Formula; Symmetry; Case; Theory; Result
Zr3In; -; (0001) slab, about 10 Å thick, with aluminum in place of the outermost indium; DFT (PBEsol); "mean distance to the nearest neighbour 2.993 Å; height between the outermost atoms 7.493 Å; distance from a replaced site to the nearest atom of the rest of the film 2.963 Å"
ordered Mg0.4Cd0.2Zn0.4S(1 0 0); I-4m2, no. 119; 7.8 Å thick layer; DFT (r2SCAN); "mean distance to the nearest neighbour 2.353 Å; distance between the film's outermost nuclei 6.719 Å; shortest distance between two atoms 2.277 Å"
copper aluminium ditelluride; Pm, no. 6; ultrathin sheet, N = 2 layers; r2SCAN+D3(BJ); "mean distance to the nearest neighbour 2.631 Å; height between the outermost atoms 9.699 Å; mean spacing of the layers 6.305 Å"
CaMgBi(1 0 0); I4/mmm, no. 139; 9.0 Å thick layer; DFT (r2SCAN); "mean distance to the nearest neighbour 3.127 Å; distance between the film's outermost nuclei 7.036 Å; shortest distance between two atoms 3.040 Å"
KPrTe2(11-20); R-3m, no. 166; 4.6 Å thick layer; DFT (PBEsol); "mean distance to the nearest neighbour 3.111 Å; distance between the film's outermost nuclei 2.526 Å; shortest distance between two atoms 2.992 Å"
Pd2Au3In8(0 1 0); Cmmm, no. 65; 13.0 Å thick layer; DFT (r2SCAN); "mean distance to the nearest neighbour 2.742 Å; distance between the film's outermost nuclei 12.19 Å; shortest distance between two atoms 2.586 Å"
β-RbCO2(0 1 0); -; 16.9 Å thick layer; DFT (r2SCAN); "mean distance to the nearest neighbour 1.664 Å; distance between the film's outermost nuclei 15.26 Å; shortest distance between two atoms 1.222 Å"
wolframite-type ferrous molybdate(0 0 1); -; 9.8 Å thick layer; DFT (r2SCAN); "mean distance to the nearest neighbour 1.835 Å; distance between the film's outermost nuclei 10.06 Å; shortest distance between two atoms 1.692 Å"
Ti4CrGe3; I4/mcm; (101) surface, 8.8 Å film; DFT (PBEsol); "mean distance to the nearest neighbour 2.499 Å; distance between the film's outermost nuclei 7.582 Å; shortest distance between two atoms 2.116 Å"
Ga2AlP3(1 0 0); C2, no. 5; 11.6 Å thick layer; DFT (r2SCAN); "mean distance to the nearest neighbour 2.339 Å; distance between the film's outermost nuclei 10.04 Å; shortest distance between two atoms 2.313 Å"
Au5Zn2Al2(0 0 1); C2/m, no. 12; 10.4 Å thick layer; DFT (r2SCAN); "mean distance to the nearest neighbour 2.578 Å; distance between the film's outermost nuclei 8.398 Å; shortest distance between two atoms 2.505 Å"
YFeF6(0 0 1); Fm-3m, no. 225; 8.2 Å thick layer; DFT (r2SCAN); "mean distance to the nearest neighbour 1.952 Å; distance between the film's outermost nuclei 8.198 Å; shortest distance between two atoms 1.773 Å"
GdFe2B2(1 0 0); I4/mmm, no. 139; 7.2 Å thick layer; DFT (PBEsol); "mean distance to the nearest neighbour 2.067 Å; distance between the film's outermost nuclei 5.201 Å; shortest distance between two atoms 1.774 Å"
Hg3ZnTe4; I-42m; (100) surface, 6.4 Å film; DFT (r2SCAN); "mean distance to the nearest neighbour 2.633 Å; distance between the film's outermost nuclei 7.333 Å; shortest distance between two atoms 2.599 Å"
Mg2Co3Ga(10-10); P6_3/mmc, no. 194; 4.2 Å thick layer; DFT (PBEsol); "mean distance to the nearest neighbour 2.389 Å; distance between the film's outermost nuclei 3.013 Å; shortest distance between two atoms 2.176 Å"
MnRhCoGa(1 1 0); F-43m, no. 216; 8.2 Å thick layer; DFT (PBEsol); "mean distance to the nearest neighbour 2.458 Å; distance between the film's outermost nuclei 6.420 Å; shortest distance between two atoms 2.370 Å"